Simulation summary

Task: estimate the r2SCAN result for rhombohedral F4SeY2 (R-3m, rhombohedral).
Answer: electron Frohlich coupling 2.32, electron polaron binding 107 meV, electron polaron mass 0.82 m_e, hole Frohlich coupling 3.81, hole polaron binding 183 meV and mean longitudinal polar phonon 45 meV

Task: estimate the r²SCAN+rVV10 and r²SCAN result for tetragonal Hg4MgS5 (I-4m2, tetragonal).
Answer: electron Frohlich coupling 0.354, electron polaron binding 10 meV, electron polaron mass 0.069 m_e, hole Frohlich coupling 1.02, hole polaron binding 29 meV and mean longitudinal polar phonon 28 meV

Q: What does r2SCAN give for monoclinic F6HfK2 (C2/c, monoclinic)?
A: The electron Frohlich coupling is 12.0 and the mean longitudinal polar phonon is 42 meV.

Task: estimate the r2SCAN result for triclinic CuDyO8W2 (P-1, triclinic).
Answer: electron Frohlich coupling 3.45, electron polaron binding 175 meV, electron polaron mass 4.0 m_e, hole Frohlich coupling 4.49, hole polaron binding 232 meV and hole polaron mass 9.7 m_e